| Crystal | System | Method | Remark | Result |
|---|---|---|---|---|
| bcc-Mo bicrystal, asymmetric Σ23 (5 -14 3)/(-5 -13 6), 40.5°, with O interstitial at the boundary | site ranked 45 of 86 by stability with a machine-learned interatomic potential (1 = most stable), 0.66 solute atoms/nm² | PBEsol + Landauer transport | the same calculation in r2SCAN missed its lab check on pure metals' clean boundaries | change in specific resistance relative to the clean grain boundary 0.027 fΩ m²; specific resistance 0.919 fΩ m²; average probability that an electron coming from the (5 -14 3) grain is reflected 53.8 %; average probability that an electron coming from the (-5 -13 6) grain is reflected 53.3 %; Landauer G/A 0.5831 ×10¹⁵ S/m² |
| molybdenum impurity at the Σ5 (210)[001] symmetric tilt boundary in fcc iridium | sitting substitutionally on Ir positions, solute excess counted as 3.03 solute atoms per nm² | PBEsol + Landauer transport | the same calculation in r2SCAN missed its lab check on pure metals' clean boundaries; may not be converged | change in specific resistance relative to the clean grain boundary 0.189 fΩ m²; specific resistance 0.637 fΩ m²; mean electron reflectance 56.8 %; Landauer G/A 0.8914 ×10¹⁵ S/m² |
| C at the (20-21)[1-210] symmetric tilt grain boundary in hcp Ru | interstitial, 1.39 solute atoms per nm² | LAK + Landauer transport | the same calculation in r2SCAN missed its lab check on pure metals' clean boundaries; may not be converged | change in specific resistance relative to the clean grain boundary -0.034 fΩ m²; specific resistance 0.432 fΩ m²; mean electron reflectance 39.4 %; Landauer G/A 0.9119 ×10¹⁵ S/m² |
| asymmetric Σ75 grain boundary (3 -4 0)/(2 -11 10) (52.2°) of Cu (fcc) with C at the interface | lowest-energy configuration found, 8.34 solute atoms/nm² | PBEsol + Landauer transport | the same calculation in r2SCAN missed its lab check on pure metals' clean boundaries; the solute changed the boundary's structure; a lower structure may exist | change in specific resistance relative to the clean grain boundary 0.368 fΩ m²; specific resistance 0.563 fΩ m²; mean electron reflectance 39.7 %; Landauer G/A 0.7050 ×10¹⁵ S/m² |
| P substituting for Ru at the Σ3 (112)[1-10] symmetric tilt grain boundary in CsCl-type RuAl | 2.29 solute atoms per nm² | LAK + Landauer transport | the same calculation in r2SCAN missed its lab check on pure metals' clean boundaries; the solute changed the boundary's structure; may not be converged | change in specific resistance relative to the clean grain boundary 0.659 fΩ m²; specific resistance 1.36 fΩ m²; mean electron reflectance 64.9 %; Landauer G/A 0.4789 ×10¹⁵ S/m² |
| θ-CuAl2 (-5 -3 4)/(-3 2 1) asymmetric 31° grain boundary doped with interstitial oxygen | site ranked 12 of 88 by stability with a machine-learned interatomic potential (1 = most stable), 0.91 solute atoms/nm² | PBEsol + Landauer transport | the same calculation in r2SCAN missed its lab check on pure metals' clean boundaries | change in specific resistance relative to the clean grain boundary 0.053 fΩ m²; specific resistance 0.985 fΩ m²; average probability that an electron coming from the (-5 -3 4) grain is reflected 49.9 %; average probability that an electron coming from the (-3 2 1) grain is reflected 48.3 %; Landauer G/A 0.4985 ×10¹⁵ S/m² |
| Σ9(221)[1-10] STGB in CsCl-type NiAl with P substituted for Ni | solute coverage of 4.06 nm⁻² | LAK + Landauer transport | the same calculation in r2SCAN missed its lab check on pure metals' clean boundaries; a lower structure may exist; may not be converged | change in specific resistance relative to the clean grain boundary 0.15 fΩ m²; specific resistance 1.32 fΩ m²; mean electron reflectance 58.4 %; Landauer G/A 0.4406 ×10¹⁵ S/m² |
| Ag substituting for Si at the Σ11 (113)[1-10] symmetric tilt grain boundary in fluorite CoSi2 | 2.13 solute atoms per nm² | r2SCAN + Landauer transport | this method missed its lab check on pure metals' clean boundaries; may not be converged | change in specific resistance relative to the clean grain boundary -0.15 fΩ m²; specific resistance 1.84 fΩ m²; mean electron reflectance 59.6 %; Landauer G/A 0.3239 ×10¹⁵ S/m² |
| asymmetric Σ75 grain boundary (3 -4 0)/(2 -11 10) (52.2°) of Rh (fcc) with Cl at the interface | lowest-energy configuration found, 3.69 solute atoms/nm² | PBEsol + Landauer transport | the same calculation in r2SCAN missed its lab check on pure metals' clean boundaries; the solute changed the boundary's structure | change in specific resistance relative to the clean grain boundary 0.087 fΩ m²; specific resistance 0.510 fΩ m²; average probability that an electron coming from the (3 -4 0) grain is reflected 54.4 %; average probability that an electron coming from the (2 -11 10) grain is reflected 53.9 %; Landauer G/A 1.061 ×10¹⁵ S/m² |
| C interstitial at the asymmetric Σ75 (3 -4 0)/(2 -11 10) grain boundary in bcc W (52.2°) | site ranked 3 of 135 by stability with a machine-learned interatomic potential (1 = most stable), 0.66 solute atoms/nm² | r2SCAN + Landauer transport | this method missed its lab check on pure metals' clean boundaries | change in specific resistance relative to the clean grain boundary -0.019 fΩ m²; specific resistance 1.61 fΩ m²; average probability that an electron coming from the (3 -4 0) grain is reflected 56.5 %; average probability that an electron coming from the (2 -11 10) grain is reflected 56.9 %; Landauer G/A 0.3530 ×10¹⁵ S/m² |